DFT results

Compound & Functional & Remark & Energy relative to the lonsdaleite structure [meV/atom] \\
\hline
Si-XII & RPBE & doubtful: it includes the strain energy of another functional's geometry & 170.1 \\